DFT results

Task: estimate the RPBE on r²SCAN geometries result for hafnium impurity atoms dissolved in V2N (divanadium nitride) (P-31m, No. 162) (chemical potentials bounded by the elemental phases or spontaneous vacancy formation, competing compounds not considered) (remark: the same calculation in r2SCAN missed its lab check).
Answer: equilibrium activation energy Q for diffusion via V vacancies in the V-rich limit, measured from its lowest-energy site 4.78 eV and equilibrium Ea for V-vacancy-assisted diffusion from the ground-state site, N-rich 3.50 eV

Task: estimate the PBEsol on r²SCAN geometries result for lanthanum impurity atoms dissolved in VN (vanadium(III) nitride) (P-6m2, No. 187) (chemical potentials bounded by the elemental phases or spontaneous vacancy formation, competing compounds not considered) (remark: the same calculation in r2SCAN missed its lab check; this route is in doubt).
Answer: equilibrium activation energy Q for diffusion via V vacancies in the V-rich limit, measured from its lowest-energy site 6.18 eV and equilibrium Ea for V-vacancy-assisted diffusion from the ground-state site, N-rich 3.42 eV